Calculated properties

| formula | symmetry | system | theory | surface energy σ [J/m2] |
|---|---|---|---|---|
| ErCuPb(10-12) slab | P63mc, hexagonal | another termination | DFT-r2SCAN | 1.2 |